{"formula": "Bi2ZnO3Cl2", "sg": "No. 62", "xc": "HSE06", "calculated smallest direct gap [eV]": 4.98, "calculated band gap in the presence of spin-orbit coupling [eV]": 4.36}
{"formula": "Th2PON", "sg": "No. 38", "xc": "r2SCAN", "calculated smallest direct gap [eV]": 1.09}
{"formula": "BeThB2O6", "sg": "No. 29", "xc": "HSE06", "calculated smallest direct gap [eV]": 6.53}
{"formula": "metaboric acid", "sg": "No. 5", "xc": "HSE06", "calculated smallest direct gap [eV]": 9.13}
{"formula": "magnesium arsenide", "sg": "No. 122", "xc": "HSE06", "calculated smallest direct gap [eV]": 1.99, "experiment": "Mg3As2 (cubic, Ia-3): band gap = 2.6 eV"}
{"formula": "Mg2Sn(CN2)N2", "sg": "P-3m1", "xc": "HSE06", "calculated smallest direct gap [eV]": 3.97}
{"formula": "KH2Cl3", "sg": "No. 4", "xc": "HSE06", "calculated smallest direct gap [eV]": 7.18}
{"formula": "Cs2TeSe2", "sg": "No. 71", "xc": "HSE06", "calculated smallest direct gap [eV]": 1.22, "calculated band gap in the presence of spin-orbit coupling [eV]": 1.16}